DFT results

At the LDA level, FePd7 in Fm-3m (remark: without LO-TO splitting) shows a top optical phonon of 258 cm-1.
According to PBEsol, Li3CoC4 in Immm (remark: without LO-TO splitting) has a top optical phonon of 1758 cm-1.
According to LDA, HgSiSe in P3m1 (remark: without LO-TO splitting) has a top optical phonon of 304 cm-1.
According to PET-OMat-S (machine-learned potential), the Ta-Co-Cu compound Ta2Co3Cu in R-3m (remark: without LO-TO splitting) has a top optical phonon of 381 cm-1.
According to MACE-MPA-0 (machine-learned potential), the Ba-Au compound BaAu5 in P6/mmm (remark: without LO-TO splitting) has a top optical phonon of 126 cm-1.
According to LDA, HfZr in P-6m2 (+2% biaxial strain in the (0001) plane) (remark: without LO-TO splitting) has a top optical phonon of 147 cm-1.
According to EAM (force field), Pt2NiAgAl6 in P3m1 (remark: without LO-TO splitting) has a top optical phonon of 307 cm-1.
At the optPBE-vdW level, Mg2SiSe4 in Fd-3m (remark: without LO-TO splitting) shows a top optical phonon of 368 cm-1.
According to PBEsol, indium yttrium aluminum nitride (InYAl2N4) in P3m1 (+1.5% biaxial strain parallel to (0001)) (remark: without LO-TO splitting) has a top optical phonon of 759 cm-1.
At the MACE-MPA-0 (machine-learned potential) level, the Au-Pd-Co-In compound AuPdCo6In4 in P3m1 (remark: without LO-TO splitting) shows a top optical phonon of 216 cm-1.
According to HSE06, the Co-Ni-Sn compound Co2NiSn in P4/mmm (at the lattice parameters of Co2NiGa) (remark: without LO-TO splitting) has a top optical phonon of 308 cm-1.
At the PET-OMat-S (machine-learned potential) level, ordered KTe0.75Se0.25 in Pm (remark: without LO-TO splitting) shows a top optical phonon of 178 cm-1.
At the PBEsol level, CmCl3 in P63/m (remark: without LO-TO splitting) shows a top optical phonon of 260 cm-1.
According to r2SCAN+D3(BJ), C11H7AuIN in P-1 (under an applied pressure of 8 GPa) (remark: without LO-TO splitting) has a top optical phonon of 3284 cm-1.
At the HSEsol level, Cd2CoPtN in P4/mmm (remark: without LO-TO splitting) shows a top optical phonon of 957 cm-1.
According to PBEsol, Sn3SeTe2 in P-3m1 (uniaxial strain ε = +0.5% along [0001]) (remark: without LO-TO splitting) has a top optical phonon of 142 cm-1.
According to MACE-MPA-0 (machine-learned potential), ordered Hf0.25Ti0.75S2 in C2/m (remark: doubtful: it relaxed to a cell whose proportions differ from the given one's by over 8%; without LO-TO splitting) has a top optical phonon of 373 cm-1.
According to PBEsol, BeSrCaFeO6 in F-43m (remark: without LO-TO splitting) has a top optical phonon of 799 cm-1.
At the LDA level, Co3CuN in Pm-3m (remark: doubtful; without LO-TO splitting) shows a top optical phonon of 601 cm-1.
According to r2SCAN+D3(BJ), C2N2Se in Cmce (under an applied pressure of 6 GPa) (remark: without LO-TO splitting) has a top optical phonon of 2293 cm-1.
According to PBEsol, Mg2GeS4 in P-3m1 (remark: without LO-TO splitting) has a top optical phonon of 417 cm-1.
According to optPBE-vdW, rubidium cadmium indium chloride (RbCdInCl6) in P312 (remark: without LO-TO splitting) has a top optical phonon of 253 cm-1.
According to PBEsol, strontium palladium fluoride (SrPdF6) in R-3 (remark: without LO-TO splitting) has a top optical phonon of 588 cm-1.
At the MACE-MPA-0 (machine-learned potential) level, the Mn-Pt-Ni compound MnPtNi4 in C2/m (remark: without LO-TO splitting) shows a top optical phonon of 246 cm-1.